Formula	Space group	Theory	Remark	Result
copper stannate	P-1	DFT-r2SCAN	-	max. atomic moment 0.67 μB; magnetic polarization J 0.00 T; min(E_non-FM) − EFM -14 meV per magnetic atom
Li4Cr3O8	F222	DFT-r2SCAN	-	max. atomic moment 1.85 μB; magnetic polarization J 0.53 T; absolute spin polarisation at the Fermi level 100 %; min(E_non-FM) − EFM 16 meV per magnetic atom
Ni2FeSbO6	R3	r²SCAN+U	-	max. atomic moment 3.97 μB; magnetic polarization J 0.00 T; min(E_non-FM) − EFM -29 meV per magnetic atom
Al1 F6 Gd1	Fm-3m	DFT-r2SCAN	-	max. atomic moment 6.84 μB; magnetic polarization J 0.63 T; min(E_non-FM) − EFM 0.0 meV per magnetic atom
Cr2 F7	C2/c	r²SCAN+U	-	max. atomic moment 2.39 μB; magnetic polarization J 0.00 T; min(E_non-FM) − EFM -8 meV per magnetic atom
As1 Ca1 Mn1 O5	C2/c	r²SCAN+U	-	max. atomic moment 3.28 μB; magnetic polarization J 0.00 T; min(E_non-FM) − EFM -3 meV per magnetic atom
Co4 Ni1 Ru1	P-6	DFT-r2SCAN	-	max. atomic moment 1.99 μB; magnetic polarization J 1.53 T; absolute spin polarisation at the Fermi level 42 %; min(E_non-FM) − EFM 78 meV per magnetic atom
NaV2O4	C2/m	DFT-r2SCAN	the magnetic order is undecided	max. atomic moment 1.14 μB; magnetic polarization J 0.43 T; absolute spin polarisation at the Fermi level 100 %; min(E_non-FM) − EFM 0.0 meV per magnetic atom
Ag2 Mn1 Te2	Cc	r²SCANh	-	max. atomic moment 4.41 μB; magnetic polarization J 0.00 T; min(E_non-FM) − EFM -64 meV per magnetic atom
F4 Hg1 Ti4 W1	Cm	r²SCAN+rVV10	-	max. atomic moment 0.33 μB; magnetic polarization J 0.09 T; absolute spin polarisation at the Fermi level 50 %; min(E_non-FM) − EFM 8 meV per magnetic atom
LiCoP3O9	P212121	r²SCAN+U	the magnetic order is undecided	max. atomic moment 2.63 μB; magnetic polarization J 0.22 T
Ce1 Mn3 O12 Rh4	Im-3	r²SCAN+U	-	max. atomic moment 3.39 μB; magnetic polarization J 0.27 T; min(E_non-FM) − EFM -5 meV per magnetic atom